Simulation summary

| Compound | Symmetry | Case | Theory | Remark | Result |
|---|---|---|---|---|---|
| a-In–Ga–Zn–O with cation ratio In:Ga:Zn = 2:1:1 | - | O atom (bonded to 3 In and 1 Zn at 1.97 to 2.34 Å), quenched structure 3, no defects | LAK on r²SCAN geometries | such values missed their lab check; a learned potential made the glass | NQCC C_Q for ¹⁷O -1.88 MHz |
| isolated neutral Br–W diatomic system | - | most stable electronic state found within the spin-unrestricted approach | scalar-relativistic r²SCAN | - | ⟨S^2⟩ at 1.4 Å separation 0.76; ⟨S^2⟩ at 1.5 Å separation 0.76; ⟨S^2⟩ at 1.6 Å separation 3.77; ⟨S^2⟩ at 1.8 Å separation 8.76; ⟨S^2⟩ at 2 Å separation 8.76; ⟨S^2⟩ at 2.2 Å separation 8.77 |
| low-density a-InGaZnO$_4$ model with ρ = 5.53 g·cm⁻³ | - | Ga atom (bonded to 4 O; 3.78 Å from the defect) at an O vacancy holding two H (charge +2; as one H on metal and a hydroxyl; the missing O was bonded to 2 In and 1 Zn; nearest metals In at 2.1 Å, In at 2.1 Å, Zn at 2.6 Å, Zn at 3.6 Å and Zn at 3.6 Å) | r2SCAN | such values missed their lab check; a learned potential made the glass | quadrupole interaction constant C_Q of the ⁷¹Ga nucleus 20.0 MHz; η$_Q$ 0.47 |
| vanadium on Mo's site in free-standing monolayer MoS2 (2H) under 2% biaxial tension | - | - | HSE06 | the carrier is lower when delocalised; such values missed their lab check | charge-state transition level (+/0) referenced to the VBM -0.31 eV; charge-state transition level (+/0) under the CBM 2.06 eV; position of the +1/0 defect transition level relative to E$_{vac}$ -6.58 eV |
| HfO$_2$ (hafnium(IV) oxide) | Pca2$_1$, no. 29 | titanium at the hafnium position complexed with an oxygen monovacancy, lowest-energy structure taken separately for each charge | HSE06 | the supercell may bias an open shell's anisotropy; not checked against measurements | formation enthalpy change ΔH$_f$ of the defect (q = -1, E$_F$ = E$_{VBM}$) at -1.5% hydrostatic volumetric strain -56 meV; formation enthalpy change ΔH$_f$ of the defect (q = -1, E$_F$ = E$_{VBM}$) at +1.5% hydrostatic volumetric strain 42 meV; formation enthalpy change of the defect in charge state -1 with -2% equibiaxial strain in the (001) plane, Fermi energy at the valence-band edge -142 meV; formation enthalpy change of the defect in charge state -1 with +2% equibiaxial strain in the (001) plane, Fermi energy at the valence-band edge -11 meV; ΔE^f (q = -1, E$_F$ = E$_v$, σ ∥ [100], ε = -1%) -28 meV; ΔE^f (q = -1, E$_F$ = E$_v$, σ ∥ [100], ε = +1%) 13 meV |
| α-cristobalite SiO$_2$(101) surface with 4.9 single silanol groups per nm² | - | gain peak (mostly the scissor of CH2 bonded to C and Si) in the infrared difference spectrum (after less before, reacting groups only, field normal to the surface, 20 cm-1 line width) of the step O-H* + Si(nPr)Cl3 → O-Si(nPr)Cl2* + HCl, supercell cross-section 1.6 nm² | r²SCAN+rVV10 | such values missed their lab check in r2SCAN+rVV10; the product may have lower forms | harm. freq. 1423 cm^-1 |
| w-CoO(0001) with a bridging OH density of 5.7 × 10¹⁴ cm⁻² (Co native oxide model) | - | reaction MoO2Cl2 → MoO2Cl* + Cl* at a full inhibitor layer of acetic acid (bound by AcOH + OH* → C2H3O2* + H2O; 5.7 per nm²), simulation cell cross-section 1.40 nm² | r²SCAN+rVV10 | not checked against measurements; from a constrained structure, not a true saddle | ΔE$_{TS}$ (vs. separated reactants) 0.50 eV; shift of the transition-state energy by the inhibitor, inhibited less uninhibited surface, each at its best site 2.98 eV |
| L21 ScNi$_2$Ga | - | - | PBEsol + Boltzmann transport with electron-phonon scattering | the same calculation in r2SCAN missed its lab check on Hall coefficients for a constant mean free path | weak-field ordinary Hall coefficient at 295 K 1.17 ×10⁻¹⁰ m³/C; lattice-scattering-limited Hall mobility at 295 K 6.0 cm2/V·s |
| gas-phase dissociation c-C5H10⁺ → C5H9 (SMILES [CH]1CCCC1) + H⁺ | - | parent molecule: cyclopentane | ωB97M-V//ωB97X-D3(BJ) | not checked against measurements | dissociation energy at 0 K 7.40 eV |
| bare monoclinic ZrO2(-111) | - | C atom (bonded to 3 C and Ru; one of 2 alike) of intact adsorbed Ru(EtCp)2, coverage 0.75 per nm² | r²SCAN on r²SCAN+rVV10 geometries | - | ground-state partial charge on C from Bader analysis -0.07 e; final-state Bader charge of C, including the core-hole charge -1.17 e; ΔN$_{Bader}$ of the adsorbate (core-hole state minus ground state, overestimates charge transfer) 0.09 |
| reaction Al(C2H5)(dmap)* → Al(dmap)* + C2H5* on Al/Ni-terminated NiAl(110) | - | dmap: 1-dimethylamino-2-propoxide | rev-vdW-DF2 | this method puts whole depositions too far uphill | reaction energy relative to isolated adsorbed species, without coadsorbate interactions 0.86 eV |
| near-interface O vacancy with F incorporated in an amorphous Al$_2$O$_3$/bixbyite In$_2$O$_3$(001) stack | - | distance to interface 1: 7.3 Å, bixbyite In$_2$O$_3$ side | HSE06 | one site in one model; shallow levels aren't counted | charge state stable throughout the bixbyite In$_2$O$_3$ bandgap 1 e |
| pristine NiSi(010) in the Pnma setting with b as the smallest lattice parameter | - | surface Si atom (bonded to 4 Ni and Si, and to N of the adsorbate; level with the adsorbate-free surface's top heavy atom) beside intact adsorbed N2O, coverage 0.89 × 10¹⁴ cm⁻² | PBEsol ΔSCF on r²SCAN+rVV10 geometries | its lab check passed, but had no case like this; the thin slab distorts; the surface is metastable, as it has a lower form; at best metastable, as a reacted form is lower; a bond of the surface opens | Si 2p3/2 binding energy (referenced to the Fermi level, calibrated to one measured line) 99.74 eV; ΔE$_B$(Si 2p3/2) relative to the substrate line -0.02 eV |
| non-crystalline Si$_3$N$_4$ with 4.3 surface NH$_2$ and 4.3 surface NH per square nanometer | - | reaction N-H* + Ru(EtCp)(dmpd) → N-Ru(dmpd)* + EtCpH (Ru(EtCp)(dmpd) = (2,4-dimethylpentadienyl)(ethylcyclopentadienyl)ruthenium), simulation cell cross-section 1.16 nm² | r²SCAN+rVV10 | its edge-sharing tetrahedra may be unusually reactive; one patch of a glass that a learned potential made; the slab has a lower form | d(Ru–N) of the new bond in the product 1.92 angstrom |
| bare Ir(111) | - | Cl atom (bonded to Mo) of intact adsorbed MoOCl4, coverage 0.98 per nm² | r²SCAN on r²SCAN+rVV10 geometries | partly dissociated, with a bond stretched by over 18%; at best metastable, as a reacted form is lower | ground-state partial charge on Cl from Bader analysis -0.47 e |
| diamond cubic elemental silicon | - | substitutional bismuth dopant complexed with interstitial fluorine, charge 0, C3v symmetry, local vibrational mode: the only one, mainly a stretch of Si-F | r2SCAN | - | isotopic shift Δν in the harmonic approximation (³⁰Si relative to ²⁸Si at a site 1.72 Å from the F of the defect) -6.5 cm^-1 |